First-principles data

With PBE0-D3(BJ)//ωB97X-D3(BJ), we obtain for the gas-phase dissociative electron attachment e⁻ + TaOCl → TaO⁻ + Cl (remark: not checked against measurements; a ground state's spin is unsure; lacks the spin-orbit correction) a thermochemical threshold Eth(0 K) of 3.53 eV.
Calculations on dissociative electron attachment to gas-phase AlCl(NiPr2) producing AlCl⁻ and NiPr2 with ωB97M-V//ωB97X-D3(BJ) (remark: not checked against measurements) yield a thermochemical threshold Eth(0 K) of 1.63 eV.
With B2GP-PLYP-D3(BJ)//ωB97X-D3(BJ), we obtain for the electron-attachment-induced cleavage of vapor-phase RhH3 into neutral RhH2 and the atomic hydrogen anion (remark: not checked against measurements) a thermochemical threshold Eth(0 K) of 2.36 eV.
With B2GP-PLYP-D3(BJ)//ωB97X-D3(BJ), we obtain for the gas-phase dissociative ionization e⁻ + VI → V + I⁺ + 2 e⁻ (remark: not checked against measurements; includes a large, rough spin-orbit shift; a ground state's spin is unsure) a thermochemical threshold Eth(0 K) of 13.18 eV.
Calculations on the gas-phase dissociative ionization e⁻ + ZnEt(OMe) → Zn(OMe)⁺ + C2H5 + 2 e⁻ with CCSD(T)//ωB97X-D3(BJ) (remark: not checked against measurements) yield a thermochemical threshold Eth(0 K) of 11.42 eV.
Calculations on the gas-phase dissociative ionization e⁻ + WO2(NMe2) → WO2 + NMe2⁺ + 2 e⁻ with PBE0-D3(BJ)//ωB97X-D3(BJ) (remark: not checked against measurements; a ground state's spin is unsure; the ion is taken intact, though it has a lower isomer) yield a thermochemical threshold Eth(0 K) of 12.99 eV.
Calculations on the gas-phase dissociative electron attachment e⁻ + BuPO3H2 → CH3CH2CH2CH2P(O)OH⁻ + OH (parent molecule: butylphosphonic acid) with r²SCAN-D4//ωB97X-D3(BJ) (remark: not checked against measurements) yield a thermochemical threshold Eth(0 K) of 3.22 eV.
With PBE0-D3(BJ)//ωB97X-D3(BJ), we obtain for the dissociative attachment process e + SF2Cl → Cl + SF2⁻ in the gas phase (remark: not checked against measurements) a thermochemical threshold Eth(0 K) of -0.23 eV.
Calculations on the gas-phase ion-pair formation e⁻ + c-C5HF7 → C5F7⁺ (SMILES FC1=[C]C(F)(F)C(F)(F)C1(F)F) (rearranged) + H⁻ + e⁻ (parent molecule: 1,3,3,4,4,5,5-heptafluorocyclopentene) with r²SCAN-D4//ωB97X-D3(BJ) (remark: not checked against measurements) yield a thermochemical threshold Eth(0 K) of 12.10 eV.
Calculations on the gas-phase dissociative ionization e⁻ + WO2Me2 → WO2Me + CH3⁺ + 2 e⁻ with PBE0-D3(BJ)//ωB97X-D3(BJ) (remark: not checked against measurements) yield a thermochemical threshold Eth(0 K) of 13.51 eV.
With ωB97M-V//ωB97X-D3(BJ), we obtain for the gas-phase dissociative ionization e⁻ + SiMe2(OSiMe3)2 → (CH3)3SiOSi(CH3)2OSi(CH2)(CH3)2⁺ (rearranged) + H + 2 e⁻ (parent molecule: octamethyltrisiloxane) (remark: not checked against measurements) a thermochemical threshold Eth(0 K) of 10.06 eV.
With PBE0-D3(BJ)//ωB97X-D3(BJ), we obtain for the gas-phase dissociative ionization e⁻ + Ru(CO)2(PH3) → Ru(CO)(PH3)⁺ + CO + 2 e⁻ (remark: not checked against measurements) a thermochemical threshold Eth(0 K) of 8.55 eV.